DFT results

| Compound | Symmetry | Functional | Result |
|---|---|---|---|
| In$_{2}$TeCl | Pmmn | r2SCAN+rVV10 | DOS(E$_{F}$) (with SOC) 0.23 per eV per atom |
| Na2Pd2US4 | C2/m | r²SCAN | DOS(E$_{F}$) (with SOC) 0.13 per eV per atom |
| MgTa$_{5}$Ir$_{6}$ | Immm | r²SCAN | DOS(E$_{F}$) (with SOC) 0.30 per eV per atom; cohesive energy including spin-orbit coupling 7.12 eV/atom |
| Ba$_{2}$PdCuSb$_{2}$ | P$\bar{6}$m2 | r2SCAN+rVV10 | DOS(E$_{F}$) (with SOC) 0.25 per eV per atom |
| Ti$_{2}$MnIr$_{2}$CuAl$_{2}$ | P$\bar{4}$m2 | r²SCAN | DOS(E$_{F}$) (with SOC) 0.29 per eV per atom; cohesive energy including spin-orbit coupling 5.30 eV/atom |
| Sc4Pt2ZnGa | R-3m | r²SCAN | DOS(E$_{F}$) (with SOC) 0.45 per eV per atom |
| Zr$_{5}$Al$_{2}$Te$_{2}$ | Cmce | r²SCAN | DOS(E$_{F}$) (with SOC) 0.43 per eV per atom |
| La$_{2}$CrPt$_{3}$As$_{4}$ | P$\bar{4}$m2 | r²SCAN | DOS(E$_{F}$) (with SOC) 0.33 per eV per atom |
| Pd$_{2}$PtGe$_{4}$ | C2/m | r²SCAN | DOS(E$_{F}$) (with SOC) 0.34 per eV per atom |
| BaIr$_{3}$Ga$_{2}$ | P6/mmm | r²SCAN | DOS(E$_{F}$) (with SOC) 0.58 per eV per atom |
| Pt$_{2}$AlSi | P2$_{1}$/m | r²SCAN | DOS(E$_{F}$) (with SOC) 0.31 per eV per atom; cohesive energy including spin-orbit coupling 5.42 eV/atom |
| Y$_{8}$GeSb$_{3}$Te$_{4}$ | R$\bar{3}$m | r2SCAN+rVV10 | DOS(E$_{F}$) (with SOC) 0.35 per eV per atom |
| ThCo2Sn2 | P4/nmm | r²SCAN | DOS(E$_{F}$) (with SOC) 0.57 per eV per atom |
| Zr$_{2}$TaGe$_{2}$ | P4/mbm | r²SCAN | DOS(E$_{F}$) (with SOC) 0.36 per eV per atom |
| Ag7Au3Sb | P3m1 | r²SCAN | DOS(E$_{F}$) (with SOC) 0.29 per eV per atom |
| TiAu$_{6}$Al$_{2}$ | Fmmm | r²SCAN | DOS(E$_{F}$) (with SOC) 0.24 per eV per atom |